BaIrPdO₆ (space group P312) by r2SCAN0 -> calculated width of the largest electronic gap close to E_F 2.656 eV, calculated energy separation between the highest filled and lowest empty states 2.656 eV, largest single-site spin moment (m_max) 1.390 μ_B
D019 Fe₃Ga by DFT (LDA) -> electronic density of states near the Fermi level (within about 0.4 eV) 0.948 states/eV per atom, DOS spin polarization near E_F -7.65 %, largest single-site spin moment (m_max) 2.123 μ_B; vs expt.: Fe3Ga (Fm-3m): ordered moment = 2.18 μB (for Fe, 298 K, site D)
VCo₇ (space group Fm3̄m), neutral Co vacancy (next to 10 Co and 2 V), periodic cell with 32 atoms by DFT-r2SCAN (remark: doubtful) -> electronic density of states near the Fermi level (within about 0.4 eV) 0.793 states/eV per atom, DOS spin polarization near E_F -64.63 %, net spin magnetic moment per cell 37.28 μ_B, largest single-site spin moment (m_max) 2.063 μ_B
α-MoB₂(112̄0), 6.0-Å-thick slab by DFT-PBEsol -> work function 5.36 eV
Pd₁₂Sn₃Bi (space group P4/mmm), neutral Bi on the Sn site (site 1 of 2), periodic cell with 32 atoms by DFT-r2SCAN -> average outward displacement of the defect's nearest neighbors 0.032 Å, maximum displacement of a host atom from its unrelaxed position 0.062 Å
Hf2Mn3Ge (space group P63/mmc), (10-10) surface, 4.3 Å film by SevenNet-0 (machine-learned potential) -> γ_surf 2.16 J/m^2
Ni2CuIn (space group I4/mmm), (100) surface, 5.8 Å film by SevenNet-0 (machine-learned potential) -> γ_surf 1.33 J/m^2
Mg₂IrAl₃(101̄0) (space group P6₃/mmc), 4.5-Å-thick slab by DFT-HSE06 -> work function 3.84 eV